Calculations on thermal ALD of Cu on Cu(111) from [CuCl]3, then O2 (doses: 10 Pa for 2 s then 100 Pa for 10 s, with 5 s purges) with a mean-field microkinetic model on r2SCAN+rVV10//rev-vdW-DF2 (worse than guessing on published processes) (remark: this model missed its lab check; growth may be false or begin too cold, as the functionals may put it too far downhill; saturation is unsure, as dense layers rebuild the surface; no growth of Cu; that may be false, as this functional puts deposition too far uphill) yield a net growth per cycle (GPC) of Cu at 100 °C of 0.00 atoms/nm² and a net growth per cycle (GPC) of Cu at 200 °C of 0.00 atoms/nm².